Calculated properties

## individual cobalt atom adsorbed on the (110) surface of molybdenum under an equibiaxial compressive strain of 1.5%
r2SCAN+rVV10 results
remark: functionals disagree on its spin
nearest-neighbor Mo distance at the lowest-energy site: 2.39 Å
elevation above the unadsorbed surface's outermost atom at the energetically lowest site: 1.80 Å
net Bader charge at the lowest-energy adsorption site: -0.25 e
unsigned Hirshfeld spin moment of the adatom in its ground-state adsorption site: 1.97 Bohr magnetons